DFT results

According to r2SCAN, AlIrY (space group Pbcm, #57) has a N_4d(EF) of Y in states/(eV·Y atom) of 0.67, a N_5d(EF) of Ir in states/(eV·Ir atom) of 0.30 and a N_3p(EF) of Al in states/(eV·Al atom) of 0.44.

At the r2SCAN level, Ni3Co8 (space group C2/m, #12) shows a N_3d(EF) of Co in states/(eV·Co atom) of 0.68 and a N_3d(EF) of Ni in states/(eV·Ni atom) of 0.61.

At the r2SCAN level, Ti5Si3B (space group P63/mcm, #193) shows a N_3d(EF) of Ti in states/(eV·Ti atom) of 1.05, a N_3p(EF) of Si in states/(eV·Si atom) of 0.14 and a N_2p(EF) of B in states/(eV·B atom) of 0.24.

According to r2SCAN, BaCa2Ag9 (space group R-3m) has a N_5d(EF) of Ba in states/(eV·Ba atom) of 0.83, a N_3d(EF) of Ca in states/(eV·Ca atom) of 0.40 and a N_4d(EF) of Ag in states/(eV·Ag atom) of 0.043.

At the r²SCAN+rVV10 level, PdCo5Te12 (space group C2/m, #12) shows a N_3d(EF) of Co in states/(eV·Co atom) of 0.53, a N_4d(EF) of Pd in states/(eV·Pd atom) of 0.093, a N_5s(EF) of Te in states/(eV·Te atom) of 0.009 and a N_5p(EF) of Te in states/(eV·Te atom) of 0.38.

According to r2SCAN, SnPtMg (space group Pnma, #62) has a N_5d(EF) of Pt in states/(eV·Pt atom) of 0.16, a N_5s(EF) of Sn in states/(eV·Sn atom) of 0.036 and a N_5p(EF) of Sn in states/(eV·Sn atom) of 0.37.

According to r2SCAN, Mg2Ga9Sn (space group P4/mmm) has a N_4s(EF) of Ga in states/(eV·Ga atom) of 0.11, a N_4p(EF) of Ga in states/(eV·Ga atom) of 0.27, a N_5s(EF) of Sn in states/(eV·Sn atom) of 0.098 and a N_5p(EF) of Sn in states/(eV·Sn atom) of 0.31.

At the r²SCAN+rVV10 level, TlSr4Sb3O (space group I4/mcm, #140) shows a N_4d(EF) of Sr in states/(eV·Sr atom) of 0.099, a N_6s(EF) of Tl in states/(eV·Tl atom) of 0.044, a N_6p(EF) of Tl in states/(eV·Tl atom) of 0.26, a N_5s(EF) of Sb in states/(eV·Sb atom) of 0.021, a N_5p(EF) of Sb in states/(eV·Sb atom) of 0.18 and a N_2p(EF) of O in states/(eV·O atom) of 0.007.

At the r2SCAN level, CuPd4Sr2P3 (space group P-4m2, #115) shows a N_4d(EF) of Sr in states/(eV·Sr atom) of 0.36, a N_4d(EF) of Pd in states/(eV·Pd atom) of 0.40, a N_3d(EF) of Cu in states/(eV·Cu atom) of 0.14 and a N_3p(EF) of P in states/(eV·P atom) of 0.57.

At the r2SCAN level, Ga3In4AgSr2 (space group P-4m2, #115) shows a N_4d(EF) of Sr in states/(eV·Sr atom) of 0.25, a N_4d(EF) of Ag in states/(eV·Ag atom) of 0.054, a N_5s(EF) of In in states/(eV·In atom) of 0.050, a N_5p(EF) of In in states/(eV·In atom) of 0.25, a N_4s(EF) of Ga in states/(eV·Ga atom) of 0.024 and a N_4p(EF) of Ga in states/(eV·Ga atom) of 0.22.

According to r2SCAN, Au2Ag3La2 (space group C2/m, #12) has a N_5d(EF) of La in states/(eV·La atom) of 1.18, a N_4f(EF) of La in states/(eV·La atom) of 0.11, a N_4d(EF) of Ag in states/(eV·Ag atom) of 0.036 and a N_5d(EF) of Au in states/(eV·Au atom) of 0.056.

According to r2SCAN, Au5Ba8Ge (space group I-4, #82) has a N_5d(EF) of Ba in states/(eV·Ba atom) of 0.84, a N_5d(EF) of Au in states/(eV·Au atom) of 0.034, a N_4s(EF) of Ge in states/(eV·Ge atom) of 0.012 and a N_4p(EF) of Ge in states/(eV·Ge atom) of 0.86.